DFT results

| crystal | case | theory | remark | result |
|---|---|---|---|---|
| non-crystalline In2O3 | In atom (bonded to 6 O at 2.11 to 2.31 Å) (the highest in coupling of 3 such), defect-free, quenched sample 3 | r²SCAN with semicore states | such values missed their lab check, which had only other elements; a learned potential made the glass | quadrupole coupling C_Q of ¹¹⁵In 214 MHz |
| amorphous In-Ga-Zn oxide (In:Ga:Zn = 2:1:2) | Zn atom (bonded to 4 O at 1.97 to 2.03 Å), defect-free, quenched sample 2 | r2SCAN | such values missed their lab check; a learned potential made the glass | quadrupole coupling C_Q of ⁶⁷Zn 12.8 MHz; field-gradient asymmetry η 0.49 |
| gas-phase reaction Cu(P(CH3)3)Cp → CuCp + P(CH3)3 | - | PBE0-D3(BJ) | not checked against measurements | reaction enthalpy at 298 K 221.8 kJ/mol; reaction entropy at 298 K and 1 bar 166 J/(mol K) |
| amorphous indium gallium zinc oxide with an atomic ratio of In:Ga:Zn = 1:3:2 | O atom (bonded to 1 In and 2 Ga; 3.01 Å from the defect) at an O vacancy (charge 0; the missing O was bonded to 1 In, 1 Ga and 2 Zn; nearest metals Ga at 1.5 Å, Zn at 1.5 Å, Zn at 2.3 Å, In at 2.7 Å and Ga at 3.4 Å) | r2SCAN | such values missed their lab check; a learned potential made the glass | quadrupole coupling C_Q of ¹⁷O 5.52 MHz; field-gradient asymmetry η 0.39 |
| reaction Mo(CH2CHCH2)Cp(CO)2* → Mo(CH2CHCH2)(CO)2* + (Cp)* on Mo(110) precovered with 2.9 CH2CHCH2 per nm² | 1.75 nm² cell | harmonic transition-state theory on rev-vdW-DF2 | this method missed its lab check on clean surfaces' barriers; the layer rearranges into a higher form than its reference, and a lower one may exist; an adsorbed state may be short-lived; the search may have missed a lower arrangement of the layer; a lower path may have been missed; only an estimate, as no saddle converged; may be too fast, as any rise to the separated fragments isn't counted; DFT didn't follow the whole path | log10 of the forward rate constant in s⁻¹ (200 °C) -14.6; log10 of the forward rate constant in s⁻¹ (300 °C) -9.4; log10 of the forward rate constant in s⁻¹ (400 °C) -5.7 |
| layered hexagonal (held flat) GaN with Ca on 25% of the cation sites and Si on 25% of the cation sites | stress-free, one quasi-random Ga24Ca12Si12N48 cell | r2SCAN | not checked against measurements | energy relative to the wurtzite phase 359.1 meV per formula unit |
| non-crystalline InGaZnO4 | O atom (bonded to 2 Ga and 1 Zn; 2.82 Å from the defect) at an O vacancy holding one H (charge +1; as H on metal; the missing O was bonded to 2 Ga and 1 Zn; nearest metals Ga at 1.9 Å, Zn at 2.4 Å, Ga at 2.9 Å, Ga at 3.0 Å and In at 3.5 Å) | r2SCAN | not checked against measurements; a learned potential made the glass; without the cell's charged background, about 0.2 eV higher per unit of positive charge; with the core hole its sign may differ | initial-state O 1s binding-energy shift (relative to its element's mean in the defect-free film) 0.20 eV; initial-state O 1s binding-energy shift (relative to the same atom without the defect) 0.45 eV |
| bare RuAl (110) substrate | N atom (in C11H22HfN3; bonded to 2 C and Hf; one of 2 alike) of reacted HfCp(NMe2)3 (split into C11H22HfN3 (on Al and Ru) and H (on Ru)), coverage 1.00 per nm² | r²SCAN on r²SCAN+rVV10 geometries | other products may be lower | Bader charge of N (ground state) -1.28 e; range of the initial-state N 1s shifts over the like atoms (highest less lowest) 0.12 eV |
| N_Te adjacent to V_Te in the same Te plane, free-standing 2H-MoTe2 single layer | - | HSE06 | the defect holds the carrier little better than the perfect sheet does; such values missed their lab check | transition level above valence band (-1/-2) 1.69 eV; transition level below conduction band (-1/-2) -0.12 eV; transition level relative to the vacuum level (-1/-2) -3.52 eV |
| the gas-phase dissociative electron attachment e⁻ + C2HCl3 → CCl2 + CHCl⁻ | parent molecule: trichloroethylene | r²SCAN-D4//ωB97X-D3(BJ) | not checked against measurements | thermochemical threshold energy at 0 K 4.40 eV |
| lone Pd adatom on a single pseudomorphic Pd layer supported on Cu(111) | - | r²SCAN+rVV10 | not checked against measurements; the adatom is metastable, as it's lower once it enters or rearranges the surface; a lower route may have been missed; the added element's arrangement is assumed | hopping diffusion barrier in the easiest direction 0.199 eV |
| TiI4* + AlI2* → AlI3* + TiI3* step on the (110) surface of Al3Ti with Al termination | - | rev-vdW-DF2 | this method puts whole depositions too far uphill | reaction energy (each species adsorbed separately) -0.07 eV |
| bare (-111)-oriented monoclinic ZrO2 surface | ordered monolayer of the phosphonic acid C12H27O3P (R-PO(OH)2 → RPO3H* + H*, R = dodecyl, H* on a surface anion), 4.51 molecules per nm², 2 per cell | optB88-vdW on rev-vdW-DF2 geometries | this kind of calculation missed its lab check; such changes were mostly too negative; a proton has passed between the heads, so the equation gives their average form | change in work function on coating (the step in the vacuum level, with no band bending) -1.05 eV |
| the reaction SiI* → I* + Si* on Si-terminated MnP-type RhSi(011) (axes b < a < c) | - | r²SCAN+rVV10//rev-vdW-DF2 | not checked against measurements | reaction energy (each species adsorbed separately) -0.31 eV |
| aqueous cleavage of the B-O bond of B(OH)2-OSi(OH)3 (a cluster model of borosilicate glass) by HF with H3PO4 | 3 further explicit waters, etchant at 1 mol/L, its parts already together, associative path | ωB97M-V/SMD//B3LYP-D4 | this method missed its lab check | Gibbs energy of the product complex relative to the separated reactants (25 °C) 21.2 kJ/mol |
| Si-terminated IrSi(011) with adsorbed cyclo[CH(SiH3)CHCHCHCH] (axes b < a < c) | - | r²SCAN+rVV10//rev-vdW-DF2 | the same calculation in rev-vdW-DF2 missed its lab check; some starts fell apart, so it may be short-lived | adsorption energy (negative if bound) -2.06 eV; formation energy (against SiH4(g), CH4(g) and H2(g)) 4.70 eV |